Calculated properties

uncoated ZrN(100) substrate, ordered monolayer of the thiol C4H10S (R-SH → RS* + ½ H2, R = butyl), areal density 3.18 nm⁻², 1-molecule supercell
functional: rev-vdW-DF2
number of gauche defects in the tails: 0 per cell
⟨N_bonds⟩ (molecule–surface): 2 per molecule
average length of the bonds between the molecule's sulfur and surface zirconium: 2.75 Å